Computed values

Formula	Symmetry	Case	Method	Remark	Result
c-silicon	-	yttrium interstitial, charge 0, spin 3/2, about Td symmetry	DD-PBE0 on HSE06 geometries	the ground state is unsure; probably depends on the cell's size	sum of Si atomic spin populations 2.62 electrons; sum of Y atomic spin populations 0.38 electrons
monoclinic ZrO2	P21/c	As on Zr's site, charge 0, spin 1/2, about C1 symmetry, nucleus: O with 1 As at 2.15 Å and 3 Zr at 2.18 to 2.33 Å, 2.15 Å from the atom with the most spin	r2SCAN on HSE06 geometries	this charge is never the stable one	¹⁷O NQCC -3.89 MHz; Voronoi spin population of the atom 0.171 electrons
carbon-doped oxide (SiCOH) with two CH3 for every three Si (amorphous Si27C18O45H54 model)	-	reaction Si-O + HCl → Si-Cl + H-O of one molecule with one Si-O bond, at one 1.64 Å bond picked for a low product, with the attacked Si bonded to 3 O and 1 C, and the leaving O to 2 Si at an angle of 140° to the bond	r2SCAN+rVV10	not checked against measurements; the glass is a bond-switching model	energy of the pre-reaction complex relative to the gas-phase molecule and the bare glass -0.23 eV
hydroxylated α-Al2O3(0001) termination with 15.3 μ-OH/nm²	-	surface O atom (bonded to H and 2 Al, and to Al of the adsorbate; donating 2 H bonds to O; 0.1 Å above the adsorbate-free surface's top heavy atom) beside intact adsorbed AlMe2(OiPr), coverage 0.73 per nm²	r2SCAN on r2SCAN+rVV10 geometries	-	Q_Bader of O (ground state) -1.56 e; net Bader charge of the core-ionized oxygen atom, core-hole charge included -0.96 e
β-silicon nitride	-	rhodium dopant on a silicon site, net spin 0 μB at charge +1 and 1 μB at charge 0	HSE06	such energies were too low in their lab check	vertical optical emission energy, conduction band to defect, charge +1 before capture 3.94 eV; vertical defect-to-conduction-band transition energy, initial charge 0 5.34 eV; vertical emission energy for radiative hole capture at charge state 0 0.43 eV; optical ionization energy (vertical) for hole detrapping from charge +1 1.83 eV
In-Zn-O in the amorphous phase (In:Zn at. ratio 1:3)	-	14 O atoms (those within 4 Å of the defect) at an O vacancy (charge 0; the missing O was bonded to 1 In and 3 Zn; nearest metals Zn at 1.8 Å, Zn at 1.8 Å, Zn at 1.8 Å, In at 2.2 Å and Zn at 3.1 Å)	r2SCAN	not checked against measurements; a learned potential made the glass; includes a lasting rearrangement of the glass	average O 1s XPS binding-energy shift (initial-state approximation, referenced to the same atoms without the defect) 0.00 eV
diffusion of the Co vacancy along the coincidence interface of B20 CoSi(001) with Ti-terminated TiN(111)	-	matched at 6:15 surface cells, rotated by 0°, TiN strained by 1.5% and -2.4%	RPBE	the same calculation in r2SCAN missed its lab check; an idealized interface; not relaxed in its magnetic state; the interface was relaxed in a higher electronic state	diffusion barrier along [100] 2.49 eV; diffusion barrier along [010] 2.49 eV
decomposition of CH3CH2OH* to CH3CH2O* + H* over Ru(0001) in the presence of coadsorbed cyclopentadienyl (Cp) at 1.9 nm⁻²	-	1.59 nm² cell	optB88-vdW//rev-vdW-DF2	the same calculation in rev-vdW-DF2 missed its lab check on clean surfaces' barriers; any barrier to entering the layer is left out	E_a,app (from the gas-phase reactant) -0.18 eV
low quartz (silica)	-	scandium dopant on a silicon site, in its lowest form at each charge	HSE06	the supercell may bias an open shell's anisotropy; not checked against measurements	formation energy sensitivity to equibiaxial tensile strain in the (001) plane for the defect with charge 0, ∂E_form/∂ε -96 meV/%; strain sensitivity of the defect formation energy under [100] uniaxial tensile stress, signed minimum over orientations (q = 0) -71 meV/%; strain derivative of the defect formation energy for uniaxial stress along [100] (tensile strain positive), charge state 0, maximum over defect orientations 4 meV/%
wurtzite-structure AlN containing 16.7 at.% zinc and 16.7 at.% titanium relative to total cations	-	(0001) film at +2% biaxial strain, one quasi-random Al32Zn8Ti8N48 cell	r2SCAN+rVV10	-	mean Born effective charge of nitrogen at right angles to the c axis -2.68 e; average cc component of the Born effective charge tensor of N -2.89 e
layered hexagonal (held flat) GaN with Li on 12.5% of the cation sites and Nb on 12.5% of the cation sites	-	stress-free, one quasi-random Ga36Li6Nb6N48 cell	LDA	not checked against measurements	unit-cell edge length a 3.324 angstrom; unit-cell dimension along the c axis 4.611 angstrom
H diffusion toward the bulk at the Cu(111) surface	-	the most weakly bound atom of an adsorbed layer of 9.9 H atoms/nm² (5 per cell), with the others left on the surface, from its most stable site up to 2.15 Å deep to that 2.15 to 4.3 Å deep, no tunneling	RPBE + harmonic transition-state theory on rescaled rev-vdW-DF2 geometries and vibrations	not checked against measurements	log10 k (k in s⁻¹) at 200 °C 8.9; log10 k (k in s⁻¹) at 300 °C 9.6; log10 k (k in s⁻¹) at 400 °C 10.1
wz-GaN with a cation-site Lu concentration of 8.33%	-	(0001) film at -1% biaxial strain, one quasi-random Ga44Lu4N48 cell, single domain	PBEsol	the same calculation in r2SCAN+rVV10 missed its lab check	effective piezoelectric coefficient d33,f of a clamped film along the film normal 2.32 pm/V
*MoF6 → *MoF5 + *F on Mo(321) predosed with hydrogen to 10.8 atoms nm⁻²	-	1.11 nm² cell	harmonic transition-state theory on rev-vdW-DF2	this method missed its lab check on clean surfaces' barriers; may be too fast, as any rise to the separated fragments isn't counted; further bonds break past the saddle	log10 of the reactive sticking probability at 300 °C, assuming no blocking by the layer 0.0
In-Ga-O in the amorphous phase (In:Ga at. ratio 1:5)	-	O atom (bonded to 3 Ga; 3.42 Å from the defect) at an O vacancy holding two H (charge +2; as one H on metal and a hydroxyl; the missing O was bonded to 3 Ga; nearest metals Ga at 2.0 Å, Ga at 2.2 Å, Ga at 2.6 Å, Ga at 3.2 Å and Ga at 3.4 Å)	HSE06 on r2SCAN geometries	such values missed their lab check; a learned potential made the glass	oxygen-17 quadrupolar coupling C_Q 3.61 MHz
one Co atom on free-standing monolayer 1H-NbS2 with one S vacancy in the upper face	-	-	r2SCAN+rVV10 on rev-vdW-DF2 geometries	this method missed its lab check; noisy, as this method makes the sheet falsely magnetic	depth of the deepest binding site below the free-atom energy (positive if bound) 4.16 eV; saddle-point energy for passing through, measured from the free-atom limit -2.23 eV; ΔE at the most stable site, relative to an adatom on the defect-free sheet -0.21 eV; transition-state energy for passing through the sheet, relative to an adatom on the pristine sheet 1.73 eV
In-Zn-O in the amorphous phase (In:Zn at. ratio 1:5)	-	O atom (bonded to 4 Zn; 2.68 Å from the defect) at an O vacancy holding two H (charge 0; as two H on metals; the missing O was bonded to 1 In and 3 Zn; nearest metals Zn at 2.0 Å, Zn at 2.1 Å, In at 2.4 Å, Zn at 2.6 Å and Zn at 2.6 Å)	HSE06 on r2SCAN geometries	such values missed their lab check; a learned potential made the glass	oxygen-17 quadrupolar coupling C_Q 2.13 MHz
OH-terminated amorphous InGaZnO4 (6.9 OH nm⁻²)	-	reaction Ru(tmm)(CO)3 → Ru(tmm)(CO)2* + CO (Ru(tmm)(CO)3 = tricarbonyl(trimethylenemethane)ruthenium), 1.16 nm² cell	optB88-vdW//r2SCAN+rVV10	r2SCAN+rVV10 missed its lab check on barriers; one patch of a glass that a learned potential made; the slab has a lower form	barrier height measured from the adsorbed state 1.52 eV; transition-state energy referenced to the reactants at infinite separation 0.56 eV
dangling bond of Si3≡C• type near the SiO2 interface with both polar faces of 4H-SiC (model 3)	-	1.0 Å into the 4H-SiC from interface 2, the C face, (000-1), of 4H-SiC against SiO2	TASK	one site in one model; the same calculation in HSE06 failed its lab check	(0/-1) charge transition level above the VBM of 4H-SiC 1.45 eV
the aqueous cleavage of the Si-O bond of Si(OH)3-OSi(OH)3 (a cluster model of SiO2) by acid hydrolysis with H3O⁺	-	3 further explicit waters, etchant at 1 mol/L, associative path	PBE0-D3(BJ)/SMD//B3LYP-D4	this method missed its lab check; probably too high, as the hydronium must stay beside the bond	Gibbs free energy barrier at 25 °C (largest rise from the reactants or any preceding minimum) 89.9 kJ mol⁻¹; log10 of the reaction rate per bond in 1/s from the Eyring equation at 25 °C with 1 M etchant -3.0
hexagonal wurtzite Al0.75Sc0.25N with 4.17% anion-site P doping	-	stress-free, one quasi-random Al36Sc12P2N46 cell, single domain	HSE06	not checked against measurements	piezoelectric coefficient e33 2.04 C/m²; piezoelectric coefficient e31 -0.62 C/m²; piezoelectric coefficient e15 -0.24 C/m²; effective thin-film piezoelectric coefficient e31,f -1.55 C/m²
MgCp2 adsorbed on Ir(111), with a quarter layer of O in fcc hollows (2×2)	-	coverage 0.98 per nm², intact	vdW-DF2	not checked against measurements; partly dissociated, with a bond stretched by over 18%	adsorption energy (negative if bound) -1.35 eV
baddeleyite-type hafnium oxide	-	chromium dopant on a hafnium site, charge 0, spin 1, about C1 symmetry, nucleus: O with 1 Cr at 1.80 Å and 2 Hf at 2.14 to 2.18 Å, 1.8 Å from the atom with the most spin	PBEsol on HSE06 geometries	-	isotropic ¹⁷O HFCC 4.23 MHz; ¹⁷O anisotropic HFCC A_aniso (A∥ = A_iso + 2A_aniso) -5.79 MHz; ¹⁷O NQCC -2.60 MHz; Voronoi spin population of the atom -0.007 electrons
polar orthorhombic (Pca21) ZrO2 with Ga on 3.12% of the cation sites and Ta on 3.12% of the cation sites	-	stress-free, one quasi-random Zr30GaTaO64 cell, single domain, axis 1 the long one and 3 along the polarization as counted from fluorite	r2SCAN	not checked against measurements	elastic constant C44 82 GPa; elastic constant C55 77 GPa; elastic constant C66 113 GPa
gas-phase cleavage of the parent ion CrO2(OH)⁺ into the fragment ion CrO(OH)⁺ and atomic O	-	-	ωB97M-V//ωB97X-D3(BJ)	not checked against measurements; unsure, as CCSD(T) disagrees; the double hybrid and the other functionals disagree	dissociation energy at 0 K 2.68 eV
amorphous In2O3 (a-In2O3)	-	In atom (bonded to 6 O; 3.76 Å from the defect) at interstitial H (charge -1; as H on metal; nearest metals In at 1.9 Å, In at 2.0 Å, In at 2.9 Å, In at 3.1 Å and In at 3.1 Å)	r2SCAN	not checked against measurements; a learned potential made the glass; usually not the lowest form at this charge; without the cell's charged background, about 0.2 eV higher per unit of positive charge; with the core hole its sign may differ	In 1s binding energy shift in the initial-state approximation, relative to the In mean in the pristine film -0.16 eV; initial-state contribution to the In 1s binding energy shift, referenced to the same atom with no defect present 0.01 eV
AlFI(ads) → AlF(ads) + I(ads) on Al-terminated Al3Ti(110)	-	-	harmonic transition-state theory on RPBE//rev-vdW-DF2	-	log10 k_fwd (s⁻¹) at 200 °C 10.8; log10 k_fwd (s⁻¹) at 300 °C 11.2; log10 k_fwd (s⁻¹) at 400 °C 11.5; log10 of the reverse rate coefficient in s⁻¹ per surface site at 300 °C, for unit coverages of the reacting species 12.3
complex formation step C3H4N2 + [Cr(H2O)6]³⁺ ⇌ [Cr(C3H4N2)(H2O)5]³⁺ + H2O in aqueous medium	-	ligand, in any protonation state: pyrazole	r2SCAN-D4/SMD//B3LYP-D4 with 12 explicit outer waters	the same calculation in ωB97M-V/SMD missed its lab check; the method's mean absolute error on like measurements is 1.9 log units	base-10 logarithm of the binding constant K at 25 °C 3.6
wurtzite GaN with Y on 16.7% of the cation sites	-	stress-free, one quasi-random Ga40Y8N48 cell, lowest unconstrained path found for polarization reversal in 48 formula units	r2SCAN+rVV10	-	volume per cation site (TS) 24.97 Å3; saddle-point c/a ratio 1.602; computed band gap (at the transition state) 2.04 eV
4H-silicon carbide	-	boron dopant on a carbon site next to a boron dopant on a carbon site, 4H polytype, charge +1, spin 1/2, on the quasi-cubic site of C and the quasi-cubic site of C, about C1 symmetry, nucleus: B with 4 Si at 1.94 to 2.12 Å, part of the defect and with the most spin	DD-PBE0 on HSE06 geometries	probably depends on the cell's size	isotropic hyperfine parameter a for ¹¹B 6.94 MHz; axial part b of the boron-11 hyperfine tensor (where A∥ = a + 2b) 9.45 MHz; ¹¹B nuclear quadrupole coupling eQV_zz/h 2.62 MHz; Voronoi spin population of the atom 0.124 electrons
the gas-phase dissociation SeH(NHMe) → Se(NHMe) + H	-	-	ωB97M-V//ωB97X-D3(BJ)	not checked against measurements	BDE at 0 K 2.74 eV
Al3Sc	Pm-3m	Ag migration by the vacancy mechanism, on Al's site, paired with a vacancy of Al	RPBE on r2SCAN geometries	not checked against measurements	solute–vacancy binding energy (positive = attractive) -0.07 eV